{"compound": "4H-SiC", "space_group": "P63mc", "system": "Ag on Si's site, 4H polytype, charge 0, spin 3/2, on the hexagonal site of Si, about C3v symmetry, nucleus: Si with 4 C at 1.85 to 1.89 Å, 3.13 Å from the atom with the most spin, mean of 3 alike", "method": "DFT-HSE06", "remark": "the isotropic part lacks core polarization", "isotropic ²⁹Si hyperfine coupling a [MHz]": 5.33, "axial ²⁹Si hyperfine coupling b (A∥ = a + 2b) [MHz]": -0.31}
{"compound": "diamond cubic Si", "system": "substitutional Zn neighboring Ni at an interstitial site, charge 0, spin 1, about C3v symmetry, nucleus: Si with 4 Si at 2.36 to 2.37 Å, 2.97 Å from the atom with the most spin, mean of 3 alike", "method": "DD-PBE0 on HSE06 geometries", "remark": "the ground state is unsure; the isotropic part lacks core polarization", "isotropic ²⁹Si hyperfine coupling a [MHz]": -8.30, "axial ²⁹Si hyperfine coupling b (A∥ = a + 2b) [MHz]": -0.64}